Computed values

According to r²SCAN, Sr2Ho3Ir4Ge10 (strontium holmium iridium germanide) (space group P4/mbm) has a bulk elastic modulus of 110 GPa.